{"compound": "CuGe2Sn3O6", "space_group": "P4mm, tetragonal", "method": "rev-vdW-DF2", "density [g cm⁻³]": 5.669, "avg. NN distance rNN [Å]": 2.118, "unit cell dimension a [Å]": 3.769, "c-axis length [Å]": 13.63, "Cu-site bond length averaged over the 4 nearest neighbours [Å]": 1.927}
{"compound": "Li2GeO3", "space_group": "Cmc21, orthorhombic", "system": "-2.4% biaxial strain in the (001) plane, other dimensions held", "method": "PBEsol", "strain energy [meV/atom]": 7.028, "mean biaxial stress (tension positive) [GPa]": -4.556}